First-principles data

At the DFT (r2SCAN) level, LaAuS2 (space group Pbcm) shows a volume of 23 Å³/atom.